Formula; Space group; System; Functional; Cell volume per atom [Å³/atom]
MgZnO2; P4/mmm; at 5 GPa; rigid-ion Morse (force field); 9.0
CaZnO2; I41/amd; -; rigid-ion Morse (force field); 11.6
TiPdZnAl; #216; -; PBEsol; 14.6
Ti3In; #123; -; PBEsol; 17.7
ordered LiIn0.5Ga0.5Se2; #82; -; optB88-vdW; 25.4
Hf2RuRh; #225; -; HSE06; 17.0
Ti3Rh2CoAl3; #189; -; r2SCAN; 14.6
potassium auride; #187; -; PET-OMat-S+D3(BJ) (machine-learned potential); 35.7